First-principles data

With LDA, we obtain for TiNiIrSn (I-4m2) a largest spin moment on one atom of 0.000 μB.
Calculations on Mg2ZnCdTe4 (Pm) with PBEsol yield a mean electron mass of 0.13 electron masses.
Calculations on RuCuZnSn (F-43m) with r2SCAN+SOC yield an energy of formation of 0.05 eV per atom.
With PET-MAD-S 1.6 (machine-learned potential), we obtain for CaZrHf2O7 (C2) (-1% biaxial strain in the (001) plane) (remark: without LO-TO splitting) a top optical phonon of 856 cm⁻¹.
Calculations on Sc3In2Al2N7 (R-3m) (+2% biaxial strain in the (0001) plane) with PBEsol yield a volume of 11.1 Å³ per atom.
Calculations on Mn2CoAl (F-43m) (+4.5% shear strain between [110] and [001]) with optB86b-vdW (remark: doubtful: the run may have ended in a false, metastable or unconverged electronic or spin state) yield a net moment of 1.69 μB per atom. Experiment gives unstrained Mn2CoAl (inverse Heusler, F-43m) a saturation moment per atom of 0.487 μB (arc-melted).
With r²SCAN, we obtain for TlPS2TeSe (P1) a hole mass (harmonic mean over directions) of 0.601 m_e.
With HSE06, we obtain for MgIn2GeN4 (I-42m) a computed band gap of 1.96 eV.
Calculations on AlBP2 (Pmn21) (+0.8% uniaxial strain along [001]) with r²SCAN yield an energy relative to the unstrained cell of 0.673 meV/atom and a uniaxial stress, positive in tension of 1.784 GPa.
Calculations on NaAlS2 (R3m) with HSE06 yield a computed smallest direct gap of 4.036 eV.
With PBEsol, we obtain for Nb5Cr (Cmmm) (at 5 GPa) a lowest optical phonon at the zone centre (negative if imaginary) of 128.3 cm⁻¹.
With vdW-DF3-opt2, we obtain for Ir2PdGe3 (P4/mmm) a computed band gap of 0.00 eV.
Calculations on Sr2GeO4 (I4/mmm) (+0.5% biaxial strain in the (001) plane) with PBEsol yield an energy relative to the unstrained cell of 0.364 meV/atom and a mean in-plane stress, positive in tension of 1.123 GPa.
Calculations on La8AgAuAl2 (I4/mmm) with BLYP (remark: doubtful: it includes the strain energy of another functional's geometry) yield an energy of formation of -0.27 eV per atom.
With rVV10, we obtain for Ti2Pt2S3Se5 (Pm) (+1.5% uniaxial strain along [001]) a lattice constant a of 6.290 Å, a lattice constant b of 3.632 Å, a lattice constant c of 11.40 Å, a density of 6.231 g/cm³, a mean distance to the nearest neighbour of 2.501 Å and a shortest distance from S to its first shell of neighbours of 2.445 Å.
Calculations on LaAuPd2 (R3m) with SevenNet-0 (machine-learned potential) yield an energy of formation of -0.70 eV per atom.
With r²SCAN, we obtain for PbGe4SSe4 (R3m) an elastic Debye temperature of 218.5 K.
Calculations on In2Ga2S3Te (Cm) with HSE06+D3(BJ) yield a mean electron mass of 0.19 electron masses.
Calculations on HgAsP (R3m) with MACE-MPA-0 (machine-learned potential) (remark: doubtful: it relaxed to a cell whose proportions differ from the given one's by over 8%) yield a lowest optical phonon at the zone centre (negative if imaginary) of 20.86 cm⁻¹.
Calculations on IrGe2 (I4/mcm) with r²SCAN yield an energy of formation of -0.11 eV per atom.
Calculations on NiAlGe (F-43m) (+2.4% uniaxial strain along [110]) with HSE06 yield a computed band gap of 0.00 eV.
Calculations on HfCrAg (P4/nmm) (on the lattice of HfNbAg) with mBEEF yield a computed band gap of 0.00 eV.
Calculations on Nb2MoZn (P4/mmm) with r²SCAN yield a volume of 16.4 Å³ per atom.
Calculations on MAX-phase Ti2AlN with PET-OMat-S (machine-learned potential) yield a volume of 13.3 Å³ per atom.